According to HSE06, W(Hf) in polar orthorhombic hafnia in #29 (charge +1, spin 1/2, about C1 symmetry, nucleus: O with 1 W at 2.06 Å and 3 Hf at 2.16 to 2.30 Å, 2.06 Å from the atom with the most spin) (remark: the electron may be partly the host's own) has a ¹⁷O HFC principal value Aii (lowest in magnitude) of 4.89 MHz, a ¹⁷O HFC principal value Aii (second largest in magnitude) of 6.34 MHz, a ¹⁷O A-tensor eigenvalue of largest magnitude of -8.94 MHz and a core spin-polarisation contribution to A_iso(¹⁷O) of 2.13 MHz.

According to HSE06, the N(O)–Cu(i) complex in alpha-aluminum oxide (charge +2, spin 1, about C1 symmetry, nucleus: O with 1 Cu at 1.93 Å and 4 Al at 1.93 to 2.09 Å, 1.93 Å from the atom with the most spin, mean of 2 alike) has a ¹⁷O HFC principal value Aii (lowest in magnitude) of -10.0 MHz, a ¹⁷O HFC principal value Aii (second largest in magnitude) of -11.1 MHz, a ¹⁷O A-tensor eigenvalue of largest magnitude of -48.1 MHz and a core spin-polarisation contribution to A_iso(¹⁷O) of 10.1 MHz.

At the HSE06 level, Co(Zr) in monoclinic zirconium dioxide (charge +1, spin 2, about C1 symmetry, nucleus: O with 1 Co at 1.92 Å and 2 Zr at 2.08 to 2.09 Å, 1.92 Å from the atom with the most spin) (remark: a lower, rearranged state exists; the ground state is unsure) shows a ¹⁷O HFC principal value Aii (lowest in magnitude) of -7.10 MHz, a ¹⁷O HFC principal value Aii (second largest in magnitude) of -7.28 MHz, a ¹⁷O A-tensor eigenvalue of largest magnitude of 9.10 MHz and a core spin-polarisation contribution to A_iso(¹⁷O) of -4.97 MHz.

According to HSE06, the Al(Si)–Sn(Si) complex in α-quartz silicon dioxide in #154 (charge 0, spin 1/2, about C1 symmetry, nucleus: O with 1 Si at 1.59 Å and 1 Al at 1.69 Å, 2.67 Å from the atom with the most spin) (remark: HSE06, which gave the structure, may spread the hole too far) has a ¹⁷O HFC principal value Aii (lowest in magnitude) of 5.73 MHz, a ¹⁷O HFC principal value Aii (second largest in magnitude) of 6.09 MHz, a ¹⁷O A-tensor eigenvalue of largest magnitude of -17.4 MHz and a core spin-polarisation contribution to A_iso(¹⁷O) of 6.37 MHz.

At the HSE06 level, Cu(Hf) in HfSiO4 (hafnium orthosilicate) in #141 (charge -2, spin 1/2, about C2v symmetry, nucleus: O with 1 Si at 1.62 Å, 1 Cu at 2.06 Å and 1 Hf at 2.19 Å, 2.06 Å from the atom with the most spin, mean of 2 alike) shows a ¹⁷O HFC principal value Aii (lowest in magnitude) of -38.7 MHz, a ¹⁷O HFC principal value Aii (second largest in magnitude) of -38.7 MHz, a ¹⁷O A-tensor eigenvalue of largest magnitude of -59.1 MHz and a core spin-polarisation contribution to A_iso(¹⁷O) of 4.38 MHz.